First-principles data

Compound; Space group; Case; Functional; Remark; Result
Ti3Ge2N2; P63/mmc; -; r2SCAN meta-GGA; -; B_0 181 GPa
sodium ferrate; Cmcm, no. 63; (0 1 0) surface plane; r²SCAN+U+rVV10; perhaps lowered by a distortion; specific surface energy 0.44 J/m²
Mg5Tl2In12Si5As4P20; I-4; -; r2SCAN meta-GGA; -; "shear modulus 33 GPa; Young's modulus of elasticity 86 GPa"
lutetium niobium oxide (Lu₃NbO₇); P1, no. 1; -; r2SCAN meta-GGA; -; volume 12.5 Å³/atom
Yb₂V₂O₇ pyrochlore; -; -; r2SCAN meta-GGA; -; "crystal density 7.58 g cm⁻³; cohesive energy per atom 6.09 eV per atom; DOS(E_F) 0.795 per eV per atom"
Hf₃SiS₈; C2/m, no. 12; -; r²SCAN+rVV10; -; volume 22.7 Å³/atom
intermetallic ScHfZn₄; F4̄3m, no. 216; neutral Zn-site vacancy (V_Zn); r2SCAN meta-GGA; -; net magnetic moment of the vacancy supercell relative to the pristine supercell -0.99 μB
barium scandium oxide (Ba₂Sc₂O₅); P4/mmm, no. 123; (1 0 1) surface plane; r2SCAN meta-GGA; -; specific surface energy 0.84 J/m²